The reaction [C5H8O2]H* + RuO4 → [C5H8O2]ORuO2(OH)* at a full inhibitor layer of pivalic acid (bound by tBuCOOH + OH* → C5H9O2* + H2O; 0.7 per nm²) on methylated amorphous SiO2 (a model of SiOCH), with 2.8 Si-CH3 and 1.4 OH per nm² (1.45 nm² cell, gas at 10 Pa) was studied in transition-state theory on r2SCAN+rVV10 (remark: not checked against measurements; one patch of a glass that a learned potential made; the slab may have a lower form; with estimated vibrations), where its Arrhenius Ea of the reaction from the adsorbed state at 250 °C equals 1.13 eV, its log10 of the attempt frequency for reaction from the adsorbed state in s⁻¹ at 250 °C equals 11.6, its lg(k/s⁻¹) for the reaction starting from the adsorbed state, 250 °C equals 0.7, its log10 of the backward rate constant (s⁻¹) at 250 °C equals -4.6 and its lg of the reactive collision probability at the surface at 250 °C equals -9.9.

The reaction Mo(C6H6)2 → Mo(C6H6)* + C6H6 at a full inhibitor layer of acetic acid (bound by AcOH + OH* → C2H3O2* + H2O; 5.4 per nm²), less one molecule per cell, on amorphous Al2O3 with 7.2 OH per nm² (1.11 nm² cell, gas at 10 Pa) was studied in transition-state theory on HSE06-D3(BJ)//r2SCAN+rVV10 (remark: not checked against measurements; a lower path may exist; an unconfirmed saddle; one patch of a glass that a learned potential made; the reference layer relaxed to a lower form; the slab has a lower form; with estimated vibrations), where its Arrhenius Ea of the reaction from the adsorbed state at 250 °C equals 1.82 eV and its lg(k/s⁻¹) for the reaction starting from the adsorbed state, 250 °C equals -5.8.

The reaction N-H* + MoCl5 → N-MoCl4* + HCl on a-Si₃N₄ with an areal density of 4.3 per nm² for NH₂ and 4.3 per nm² for NH (at a gas pressure of 10 Pa, in a 1.16 nm² simulation cell) was studied in transition-state theory on rev-vdW-DF2//r2SCAN+rVV10 (remark: this method missed its lab check on sticking probabilities; includes a surface proton's move; its edge-sharing tetrahedra may be unusually reactive; one patch of a glass that a learned potential made; the slab has a lower form), where its Arrhenius Ea of the reaction from the adsorbed state at 250 °C equals 1.39 eV and its lg(k/s⁻¹) for the reaction starting from the adsorbed state, 250 °C equals -1.0.

Within transition-state theory on r2SCAN+rVV10, the reaction MoCl5 → MoCl4* + Cl* at a full inhibitor layer of acetic acid (bound by AcOH + OH* → C2H3O2* + H2O; 6.7 per nm²) on a-HfO₂ slab with 6.7 surface OH per nm² (at a gas pressure of 10 Pa, in a 1.19 nm² simulation cell) (remark: not checked against measurements; from a constrained structure, not a true saddle; one patch of a glass that a learned potential made; with estimated vibrations) is found to have an Arrhenius Ea of the reaction from the adsorbed state at 400 °C of 5.11 eV, a log10 of the attempt frequency for reaction from the adsorbed state in s⁻¹ at 400 °C of 13.2, a lg(k/s⁻¹) for the reaction starting from the adsorbed state, 400 °C of -25.1 and a lg of the reactive collision probability at the surface at 400 °C of -34.4.

The reaction [C4H10O3P]* + Ru(tmm)(CO)3 → [C4H10O3P]Ru(tmm)(CO)2* + CO (Ru(tmm)(CO)3 = tricarbonyl(trimethylenemethane)ruthenium) at a full inhibitor layer of butylphosphonic acid (bound by BuPO3H2 → PC4H10O3* + ½ H2; 5.6 per nm²) on bare TiN(100) (1.78 nm² cell, gas at 10 Pa) was studied in transition-state theory on r2SCAN+rVV10 (remark: not checked against measurements; from a constrained structure, not a true saddle; its electronic state is in doubt; with estimated vibrations), where its Arrhenius Ea of the reaction from the adsorbed state at 250 °C equals 9.15 eV, its log10 of the attempt frequency for reaction from the adsorbed state in s⁻¹ at 250 °C equals 11.3 and its lg(k/s⁻¹) for the reaction starting from the adsorbed state, 250 °C equals -76.9.

The reaction HfCp(NMe2)3 → C11H22HfN3* + H* (by C-H scission; HfCp(NMe2)3 = (cyclopentadienyl)tris(dimethylamido)hafnium) at a full inhibitor layer of iodoethane (bound by EtI → C2H4* + I* + ½ H2; 2.5 per nm²) on clean Ru(0001) (at a gas pressure of 10 Pa, in a 1.57 nm² simulation cell) was studied in transition-state theory on rev-vdW-DF2//r2SCAN+rVV10 (remark: not checked against measurements; an unconfirmed saddle; with estimated vibrations), where its Arrhenius Ea of the reaction from the adsorbed state at 250 °C equals 0.60 eV, its lg(k/s⁻¹) for the reaction starting from the adsorbed state, 250 °C equals 2.6 and its lg of the reactive collision probability at the surface at 250 °C equals -10.4.

The reaction OH* + BuSH → SBu* + H2O (BuSH = butanethiol) on a-TiO₂ slab with 4.1 surface OH per nm² (at a gas pressure of 10 Pa, in a 1.46 nm² simulation cell) was studied in transition-state theory on HSE06-D3(BJ)//r2SCAN+rVV10 (remark: r2SCAN+rVV10 missed its lab check on sticking probabilities; one patch of a glass that a learned potential made), where its Arrhenius Ea of the reaction from the adsorbed state at 250 °C equals 0.35 eV, its lg(k/s⁻¹) for the reaction starting from the adsorbed state, 250 °C equals 8.5 and its lg of the reactive collision probability at the surface at 250 °C equals -1.0.

The reaction Hf(NEtMe)4 → Hf(NEtMe)3* + NEtMe* (Hf(NEtMe)4 = tetrakis(ethylmethylamido)hafnium) on O-precovered W(110) (θ = 0.5 ML, threefold hollows, 2×1 structure) (at a gas pressure of 10 Pa, in a 1.13 nm² simulation cell) was studied in transition-state theory on optB88-vdW//r2SCAN+rVV10 (remark: r2SCAN+rVV10 missed its lab check on sticking probabilities; crowded by its periodic images), where its Arrhenius Ea of the reaction from the adsorbed state at 250 °C equals 0.09 eV, its lg(k/s⁻¹) for the reaction starting from the adsorbed state, 250 °C equals 12.0, its log10 of the backward rate constant (s⁻¹) at 250 °C equals 3.8 and its log10 of the site-normalised forward rate (s⁻¹) at 250 °C, reverse step neglected equals 4.1.

The reaction Ru(chd)(CO)3 → Ru(chd)(CO)2* + CO* (Ru(chd)(CO)3 = tricarbonyl(1,3-cyclohexadiene)ruthenium) on clean Mo(110) (at a gas pressure of 10 Pa, in a 1.12 nm² simulation cell) was studied in transition-state theory on rev-vdW-DF2//r2SCAN+rVV10 (remark: this method missed its lab check on sticking probabilities), where its Arrhenius Ea of the reaction from the adsorbed state at 250 °C equals 0.40 eV, its lg(k/s⁻¹) for the reaction starting from the adsorbed state, 250 °C equals 9.2, its log10 of the backward rate constant (s⁻¹) at 250 °C equals 7.8 and its log10 of the site-normalised forward rate (s⁻¹) at 250 °C, reverse step neglected equals 4.2.

Within transition-state theory on optB88-vdW//r2SCAN+rVV10, the reaction Hf(MeCp)2Me(OMe) → Hf(MeCp)2(OMe)* + Me* (Hf(MeCp)2Me(OMe) = methoxo(methyl)bis(methylcyclopentadienyl)hafnium) on bare Cu(111) (1.48 nm² cell, gas at 10 Pa) (remark: r2SCAN+rVV10 missed its lab check on sticking probabilities; from a constrained structure, not a true saddle; with estimated vibrations) is found to have an Arrhenius Ea of the reaction from the adsorbed state at 250 °C of 0.59 eV, a lg(k/s⁻¹) for the reaction starting from the adsorbed state, 250 °C of 5.2, a log10 of the backward rate constant (s⁻¹) at 250 °C of 9.2 and a log10 of the site-normalised forward rate (s⁻¹) at 250 °C, reverse step neglected of 1.0.

The reaction SiHCl3 → SiHCl2* + Cl* on bare Si(100) slab with buckled Si–Si dimers in p(2×2) periodicity (at a gas pressure of 10 Pa, in a 1.18 nm² simulation cell) was studied in transition-state theory on HSE06-D3(BJ)//r2SCAN+rVV10 (remark: r2SCAN+rVV10 missed its lab check on sticking probabilities; a lower path may exist), where its Arrhenius Ea of the reaction from the adsorbed state at 250 °C equals 0.16 eV, its lg(k/s⁻¹) for the reaction starting from the adsorbed state, 250 °C equals 10.2, its log10 of the backward rate constant (s⁻¹) at 250 °C equals -8.9 and its lg of the reactive collision probability at the surface at 250 °C equals -0.8.